| formula | system | method | remark | segregation energy from its most stable site in bulk W (negative if bound) (most stable site) [eV] |
|---|---|---|---|---|
| H at the Σ = 9 (114)[1-10] symmetric tilt grain boundary in bcc W | solute coverage of 1.17 nm⁻² | RPBE | the same calculation in r2SCAN missed its lab check | -1.02 |